{"formula": "ZrMoP", "sg": "No. 189", "xc": "r2SCAN", "basal-plane resistivity due to electron-phonon scattering at 300 K [micro-ohm cm]": 77.22, "phonon-limited electrical resistivity ρc at 300 K [micro-ohm cm]": 33.24, "total EPC strength λ": 0.276, "electronic mean free path ℓ at 300 K [nm]": 5.727}
{"formula": "ordered K0.5Na0.5CuTe0.75Se0.25", "sg": "No. 8", "xc": "PBEsol", "formation enthalpy [eV atom⁻¹]": -0.5}
{"formula": "MoAgNi2", "sg": "I-4m2", "case": "on the lattice of MoRuNi2", "xc": "BEEF-vdW", "magnetic moment [μ_B/atom]": 0.0}
{"formula": "MgAg2SnSe3Te", "sg": "Cm", "xc": "r2SCAN", "crystal density [g cm⁻³]": 5.201, "mean NN distance [Å]": 2.615, "lattice parameter a [Å]": 8.649, "lattice constant b [Å]": 8.496, "lattice parameter c [Å]": 7.612, "angle β between the conventional lattice vectors a and c [°]": 124.3}
{"formula": "ordered W1.5Mo1.5Sn0.5Ge0.5", "sg": "No. 146", "xc": "PBEsol", "average volume per atom [A^3/atom]": 16}
{"formula": "Ta2MoO8", "sg": "Cmm2", "xc": "TASK", "calculated band-gap energy [eV]": 1.9}
{"formula": "ZrTaSnSe6", "sg": "P3m1", "xc": "HSE06+D3(BJ)", "bulk modulus B [GPa]": 46}
{"formula": "AgMg2GaTe4", "sg": "No. 121", "xc": "evGW0@PBEsol", "calculated minimum direct band gap [eV]": 2.257}
{"formula": "Cs2PtF4Cl2", "sg": "No. 139", "case": "-1% uniaxial strain parallel to [001]", "xc": "WC", "strain energy [meV atom⁻¹]": 0.152, "uniaxial stress σ (positive in tension) [GPa]": -0.266}
{"formula": "Ca2NF", "sg": "No. 166", "xc": "vdW-DF-cx", "calculated band-gap energy [eV]": 2.1}
{"formula": "IrSnSe4", "sg": "No. 2", "xc": "rVV10", "calculated band-gap energy [eV]": 0.0}
{"formula": "IrCoSi2", "sg": "No. 31", "xc": "r2SCAN", "DOS within ~0.2 eV of EF [states/eV per atom]": 0.344}